First-principles data

With r²SCAN, we obtain for the junction between (0001)-oriented hcp Os and (111)-oriented fcc Cu (stack given from the bottom upwards, 13:16 matched surface cells, coherency strain up to 1.2%, azimuthal misorientation 14° between successive crystals' close-packed rows) (remark: an idealized interface) a Bader charge per area on the lower Os (positive = electron loss) of -0.6 e/nm² and an areal Bader charge density of the top Cu of 0.6 e/nm².